Calculated properties

orthorhombic TlAuPuTe3 (space group Cmcm)
functional: r²SCAN+rVV10
average Bader charge of Tl: 0.51 e
average Bader charge of Au: -0.43 e
average Bader charge of Pu: 1.57 e
average Bader charge of Te: -0.55 e

monoclinic Ca2Rh2Sn (space group C2/c)
functional: r²SCAN
average Bader charge of Ca: 1.35 e
average Bader charge of Rh: -1.26 e
average Bader charge of Sn: -0.18 e

monoclinic Sr6Sb2AsSe (space group P2_1/c)
functional: r²SCAN+rVV10
average Bader charge of Sr: 1.37 e
average Bader charge of Sb: -2.20 e
average Bader charge of As: -2.15 e
average Bader charge of Se: -1.66 e

BaC2O4·2H2O (space group P21/c)
functional: r²SCAN+rVV10
average Bader charge of Ba: 1.70 e
average Bader charge of H: 0.63 e
average Bader charge of C: 1.74 e
average Bader charge of O: -1.28 e

hexagonal Mg2IrSn (space group P6_3/mmc)
functional: r²SCAN
average Bader charge of Mg: 1.55 e
average Bader charge of Ir: -3.02 e
average Bader charge of Sn: -0.08 e

tetragonal ordered YPt2Sn0.5Ge1.5 (space group P-4m2)
functional: r²SCAN
average Bader charge of Y: 1.83 e
average Bader charge of Pt: -1.21 e
average Bader charge of Sn: 0.63 e
average Bader charge of Ge: 0.18 e

triclinic C20H20N4 (space group P-1)
functional: r²SCAN+rVV10
average Bader charge of C: 0.19 e
average Bader charge of H: 0.04 e
average Bader charge of N: -1.18 e

monoclinic Rb2La2PaS6 (space group C2/m)
functional: r²SCAN+rVV10
average Bader charge of Rb: 0.82 e
average Bader charge of La: 1.92 e
average Bader charge of Pa: 2.25 e
average Bader charge of S: -1.29 e

tetragonal Fe2ZnAl3 (space group P4/mmm)
functional: r²SCAN
average Bader charge of Fe: -1.99 e
average Bader charge of Zn: -0.79 e
average Bader charge of Al: 1.59 e

orthorhombic InV2O5 (space group Cmcm)
functional: r²SCAN+U
average Bader charge of In: 1.97 e
average Bader charge of V: 2.09 e
average Bader charge of O: -1.23 e

tetragonal CaPd2As2 (space group P4/mmm)
functional: r²SCAN
average Bader charge of Ca: 1.47 e
average Bader charge of Pd: -0.27 e
average Bader charge of As: -0.47 e

orthorhombic SrCa4Mg2 (space group Cmmm)
functional: r²SCAN
average Bader charge of Sr: 1.13 e
average Bader charge of Mg: -1.54 e